Simulation summary

Formula & System & Theory & Remark & Result \\
\hline
Si(111) with a monolayer of hydrogen (one H bound to each top Si) & reaction Si-H* + GaMe3 → Si-GaMe2* + CH4 (ligand exchange on a hydrogen-ended surface), cell area 1.15 nm² & RPBE//r²SCAN+rVV10 & not checked against measurements & pre-reaction adsorption energy (negative = energetically favorable) 0.19 eV; reaction energy from separated reactants to separated products -0.57 eV; reaction energy ΔE$_r$ before product desorption, referenced to the separated reactants -0.38 eV; desorption energy of the gas-phase product -0.20 eV \\
SiO$_2$(101) surface in the α-cristobalite phase with a silanol number of 4.9 OH/nm² (single silanols) & etch step (*O)3SnF + HF(g) → (*O)2SnF2···*OH (HF adding across the Sn-O back bond; Sn in place of the reacting Si atom), cell area 1.63 nm² & HSE06-D3(BJ)//r²SCAN+rVV10 with a CCSD(T) cluster correction & not checked against measurements; a lower adsorbed state, with the proton already passed, may exist & energy of adsorption before reaction (negative = favourable) -0.38 eV \\